First-principles data

When CuAl in P6₃/mmc (using the AgAl cell parameters) is calculated with WC, the density of states within about 0.2 eV of the Fermi level is 0.369 states/eV per atom and the mean Fermi velocity is 7.767 10⁵ m/s.

When hexagonal close-packed Ag (initial structure: hcp) is calculated with DFT-PBE, the density of states within about 0.2 eV of the Fermi level is 0.280 states/eV per atom, the mean Fermi velocity is 13.64 10⁵ m/s and the energy relative to the fcc structure is 4.47 meV/atom.

When TiHfCO in P4/mmm (using the TiHfCN cell parameters) is calculated with DFT-r2SCAN, the density of states within about 0.2 eV of the Fermi level is 0.393 states/eV per atom and the mean Fermi velocity is 6.315 10⁵ m/s.

We ran DFT-r2SCAN on W₂RuCu in I4/mmm and found that its density of states within about 0.2 eV of the Fermi level is 0.751 states/eV per atom, its mean Fermi velocity is 3.585 10⁵ m/s, its shear modulus (Hill average) is 95.66 GPa, its Young's modulus (Hill average) is 258.1 GPa, its elastic constant C11 is 342.1 GPa and its elastic constant C12 is 299.2 GPa.